Computed values

crystal	symmetry	case	functional	remark	electron affinity (EA) [eV]	measured
zinc metastannate (ZnSnO3)	C2/m	(001) facet, thickness t = 12.0 Å	HSE06@PBE	-	6.08	-
MoSeTe	P63mc	sheet, 2 layers	vdW-DF-C09	doubtful	3.48	-
(001) SrCuO2 surface	Cmcm	thickness t = 3.9 Å	PBE+D3(BJ)	-	3.77	-
ordered SnSe1.25S0.75	Cm	2D sheet, 1L	DFT (LDA)	doubtful	5.54	-
(100) LiBeAs surface	P4/nmm	thickness t = 9.4 Å	DFT (LDA)	-	3.40	-
stishovite (SiO2)	P42/mnm	(110) surface, 15.0 Å film	DFT-PBE	-	4.08	SiO2 (amorphous): electron affinity = 0.9 eV (298 K)
(100) Si5C surface	I-4m2	7.1 Å thick hydrogen-passivated film	DFT-r2SCAN	-	3.84	-
(110) Sn7S2Se5 surface	C2/m	thickness t = 8.1 Å	DFT-r2SCAN	-	4.04	-
(100) GaAl2As3 surface	I-4m2	thickness t = 6.0 Å	DFT-PBE	-	4.97	-
ordered W0.5Mo0.5S2	-	2D sheet	DFT-PBEsol	-	4.04	-
MgCdTe2	P3m1	(11-20) surface, 9.3 Å film	HSE06@PBE	-	3.44	-
Ga2SeS	R3m	sheet, 2 layers	DFT (LDA)	doubtful	3.75	-
SnGe	F-43m	(110) surface, 8.8 Å film, hydrogen-capped	DFT-PBE	-	3.97	-
CdGeBr6	R3	2D sheet, N = 3 layers	HSE06@PBE	doubtful	5.24	-
scandium(III) telluride (Sc2Te3)	R-3m	2D sheet, N = 3 layers	r2SCAN+rVV10	-	4.95	-
molybdenum trioxide-II	P21/m	2D sheet, N = 3 layers	rev-vdW-DF2	-	6.98	MoO3 (Pnma): electron affinity = 6.4 eV